First-principles data

## Na2Be2AsP (C2/m)
DD-r²SCANH results
theoretical band gap: 2.35 eV

## BaMgSbF (P4/nmm)
hybrid DFT (HSE06) results
theoretical band gap: 1.77 eV

## Ag2Zn (I4/mmm, no. 139), under biaxial strain of +1.2% in the (100) plane
hybrid DFT (HSE06) results
theoretical band gap: 0.00 eV

## Cd3HgS2Te2 (P3m1, no. 156)
DFT (r2SCAN) results
remark: doubtful: the gap is so narrow that the bands may be crossed or inverted
theoretical band gap: 0.12 eV